## gas-phase ligand-exchange reaction Al(C2H5)Cl2 + Zn(C2H5)2 → Al(C2H5)2Cl + Zn(C2H5)Cl
collision-limit rate theory on PW6B95-D3(BJ)//ωB97X-D3(BJ) results
remark: not checked against measurements; no saddle was found, and the real rate may be far lower
log10 of an upper bound on the rate constant in cm³ molecule⁻¹ s⁻¹ (100 °C, high-pressure limit): -9.7
log10 of an upper bound on the rate constant in cm³ molecule⁻¹ s⁻¹ (200 °C, high-pressure limit): -9.7
log10 of an upper bound on the rate constant in cm³ molecule⁻¹ s⁻¹ (300 °C, high-pressure limit): -9.7
log10 of an upper bound on the rate constant in cm³ molecule⁻¹ s⁻¹ (400 °C, high-pressure limit): -9.8

## gas-phase reaction SnCl2 + CH3CH2OH → Sn(CH3CH2O)Cl + HCl
collision-limit rate theory on ωB97M-V//ωB97X-D3(BJ) results
remark: this method missed its lab check on rates; no saddle was found, and the real rate may be far lower
log10 of an upper bound on the rate constant in cm³ molecule⁻¹ s⁻¹ (100 °C, high-pressure limit): -17.1
log10 of an upper bound on the rate constant in cm³ molecule⁻¹ s⁻¹ (200 °C, high-pressure limit): -15.7
log10 of an upper bound on the rate constant in cm³ molecule⁻¹ s⁻¹ (300 °C, high-pressure limit): -14.7
log10 of an upper bound on the rate constant in cm³ molecule⁻¹ s⁻¹ (400 °C, high-pressure limit): -14.1

## gas-phase ligand-exchange reaction Hf(C2H5)2F2 + Zn(C2H5)2 → Hf(C2H5)3F + Zn(C2H5)F
collision-limit rate theory on ωB97M-V//ωB97X-D3(BJ) results
remark: not checked against measurements; no saddle was found, and the real rate may be far lower; one step's saddle wasn't found in DFT
log10 of an upper bound on the rate constant in cm³ molecule⁻¹ s⁻¹ (100 °C, high-pressure limit): -27.4
log10 of an upper bound on the rate constant in cm³ molecule⁻¹ s⁻¹ (200 °C, high-pressure limit): -23.7
log10 of an upper bound on the rate constant in cm³ molecule⁻¹ s⁻¹ (300 °C, high-pressure limit): -21.2
log10 of an upper bound on the rate constant in cm³ molecule⁻¹ s⁻¹ (400 °C, high-pressure limit): -19.5

## gas-phase ligand exchange Sc(Me-amd)3 + AlH3 → ScH(Me-amd)2 + AlH2(Me-amd), Me-amd: N,N'-dimethylacetamidinate
collision theory for hard spheres 5 Å across results
remark: not checked against measurements; no saddle was found, and the real rate may be far lower; the pair may be trapped as a complex
log10 of an upper bound on the rate constant in cm³ molecule⁻¹ s⁻¹ (100 °C, high-pressure limit): -9.4
log10 of an upper bound on the rate constant in cm³ molecule⁻¹ s⁻¹ (200 °C, high-pressure limit): -9.3
log10 of an upper bound on the rate constant in cm³ molecule⁻¹ s⁻¹ (300 °C, high-pressure limit): -9.3
log10 of an upper bound on the rate constant in cm³ molecule⁻¹ s⁻¹ (400 °C, high-pressure limit): -9.2